First-principles data

| compound | system | method | remark | result |
|---|---|---|---|---|
| interstitial C near the interface of SiO2 on 4H-SiC(11-20) | 0.7 Å into the amorphous SiO2 from interface 2, bonded to 1 C + 1 O at charge +2, bonded to 1 O + 2 Si at charge -2 | r²SCAN | one site in one model; a metastable level in HSE06; includes a wider rearrangement of the stack; the same calculation in HSE06 missed its lab check | thermodynamic charge-state transition energy (+2/+1) measured from the valence band top of 4H-SiC 1.23 eV; thermodynamic charge-state transition energy (+1/0) measured from the valence band top of 4H-SiC 0.04 eV |
| silicon substituted for carbon near the interface of Al2O3 with the (0001) face of 4H-SiC | interface 2 between Al2O3 and the C face, (000-1), of 4H-SiC, site 0.5 Å into the 4H-SiC, bonded to 1 O and 3 Si | r²SCAN | one site in one model; involves a charge that breaks a bond of the interface's own; the same calculation in HSE06 missed its lab check | thermodynamic charge-state transition energy (0/-2) measured from the valence band top of 4H-SiC 1.08 eV |